- ScAlRhTa₃O₆F₁₂ (space group P3, #143): DFT-HSE06 calculated min. direct gap 4.61 eV, calculated band gap with SOC 4.50 eV
- NiSc₆N₄ (space group I4/mmm, #139): DFT-r2SCAN modulus of elasticity in shear 106 GPa, Young modulus 261 GPa
- Ta₄As₃ (space group C2/m, #12), (3 0 1) surface: r2SCAN+rVV10 work function φ 4.15 eV
- YNi4B (space group P6/mmm), (0001) surface, no spin: DFT-PBEsol surface energy per unit area 2.11 J/m^2
- Nb5N6 (space group P63/mcm): DFT-PBEsol modulus of elasticity in shear 170 GPa, Young modulus 429 GPa
- PtCu₃Be₄ (space group I4/mmm, #139), (1 0 3) surface: DFT-r2SCAN work function φ 4.54 eV
- Li4In3AlGe4 (space group P-43m): r2SCAN+rVV10 V/N 19.8 A^3/atom
- Be₂B₃C₂N₇ (space group P1, #1): DFT-HSE06 calculated min. direct gap 6.27 eV